First-principles data

* NbSi₂TaY₂ (P4̄m2, No. 115): r2SCAN+D3(BJ)+SOC density of states within about 0.4 eV of the Fermi level 0.728 states/eV per atom
* NiPt₃Ta (C2/c, No. 15): PBEsol (remark: without LO-TO splitting) highest zone-center phonon frequency 205 cm⁻¹
* GaIn₄Mg₂ (P1, No. 1), tin substitutional on indium (site 8 of 8), 1 in 16: LDA (remark: doubtful: it includes the strain energy of another functional's geometry) substitution energy -0.01 eV
* KC (I41/acd), Si substituting for C, 1 in 16: r2SCAN+D4 substitution energy 1.70 eV